Computed values

At the HSE06 level, the BaSb2Xe5F22 (010) surface (Fmmm, orthorhombic) (F termination above 4 F, from the bulk band edges) shows an E_vac − E_CBM of 5.89 eV.

At the r²SCAN+rVV10 level, the CaFe2O4-type BaDy2S4 (001) surface (S termination above BaS, from the bulk band edges) (remark: 4f levels left out) shows an E_vac − E_CBM of 3.79 eV.

According to HSE06, the BaSr2V2O8 (10-11) surface (R-3m, rhombohedral) (half a layer of Ba termination above Sr, from the bulk band edges) has an E_vac − E_CBM of 0.35 eV.

At the HSE06 level, the AgCuInF6 (001) surface (C2/c, monoclinic) (half a layer of Ag termination above F, from the bulk band edges) shows an E_vac − E_CBM of 3.90 eV.

According to HSE06, the AsSe2 (001) surface (C2, monoclinic) (Se termination above AsSe, from the bulk band edges) has an E_vac − E_CBM of 3.65 eV.

At the HSE06 level, the In7GaO12 (001) surface (C2/c, monoclinic) (InO2 termination above InGaO2, from the bulk band edges) shows an E_vac − E_CBM of 4.37 eV.

According to r2SCAN, the (10-11) surface of LiMg4Os2H13 (P63/mmc) (ending in MgH over MgH3, from the bulk band edges) has an E_vac − E_CBM of 1.54 eV.

At the HSE06 level, the La2(HPO3)3·H2O (001) surface (C2/c, monoclinic) (H termination above O, from the bulk band edges) shows an E_vac − E_CBM of 1.01 eV.

According to HSE06, the (001) surface of Zn2SnSiAs4 (I-4) (ending in half a plane of As over ZnSn, from the bulk band edges) has an E_vac − E_CBM of 3.94 eV.

According to HSE06, the CaMg2N2 (0001) surface (P-3m1, trigonal) (Mg termination above N, from the bulk band edges) has an E_vac − E_CBM of 0.17 eV.

According to HSE06, the LiGe2N3 (010) surface (Cmc21, orthorhombic) (LiGe2N2 termination above N, from the bulk band edges) has an E_vac − E_CBM of 2.36 eV.

At the r2SCAN level, the (10-10) surface of Pr3NbO4Cl6 (P63/m) (ending in Cl over Cl, from the bulk band edges) (remark: 4f levels left out) shows an E_vac − E_CBM of 5.11 eV.